Computed values

Calculations on the reaction O-H* + Ru(EtCp)2 → O-Ru(EtCp)* + EtCpH (Ru(EtCp)2 = bis(ethylcyclopentadienyl)ruthenium) at a full inhibitor layer of 3-hexyne (bound by hexyne + H* → C6H11*; 3.1 per nm²), less one molecule per cell, on TiN(111) covered by a complete O layer continuing the N sublattice, with H on one third of the O atoms (1.62 nm² supercell, gas pressure 10 Pa) with transition-state theory on rev-vdW-DF2//r²SCAN+rVV10 (remark: not checked against measurements; a higher saddle may lie on the way; no saddle was found; the products lie above the transition state; with estimated vibrations) yield a log10 of the reaction probability per collision (250 °C) of -21.9.